Q: What does DFT (r2SCAN) give for K6BrF5 (C2/m)?
A: The nearest-neighbour K–F distance is 2.53 Å and the nearest-neighbour K–Br distance is 3.05 Å.